Simulation summary

With HSE06 hybrid DFT, we obtain for F on O's site next to Zr on Al's site in alpha-Al2O3 (R-3c) (charge -1, spin 1/2, about C1 symmetry) a total spin population on the Al atoms of 0.14 electrons, a total spin population on the F atoms of 0.06 electrons, a total spin population on the O atoms of 0.20 electrons and a total spin population on the Zr atoms of 0.59 electrons. With PBEsol on HSE06 geometries, we obtain for the Y(Al)-V(N) associate in wurtzite AlN (P6₃mc) (net charge 0, electron spin 1/2, roughly Cs local symmetry) a total spin population on the Al atoms of 0.51 electrons, a total spin population on the N atoms of 0.25 electrons and a total spin population on the Y atoms of 0.24 electrons. Calculations on the Al(Si)-B(C) associate in 4H-SiC (4H, charge state +1, S = 1/2, hexagonal Si and quasi-cubic C sites, approximately Cs symmetry) with PBEsol on HSE06 geometries (remark: this charge is never the stable one; probably depends on the cell's size) yield a total spin population on the Al atoms of 0.00 electrons, a total spin population on the B atoms of 0.12 electrons, a total spin population on the C atoms of 0.75 electrons and a total spin population on the Si atoms of 0.13 electrons. Calculations on the Al(Sn)-Zn(Sn) associate in rutile SnO₂ (net charge -2, electron spin 1/2, roughly Cs local symmetry) with r2SCAN on HSE06 geometries yield a total spin population on the Al atoms of -0.01 electrons, a total spin population on the O atoms of 1.02 electrons, a total spin population on the Sn atoms of -0.01 electrons and a total spin population on the Zn atoms of 0.00 electrons.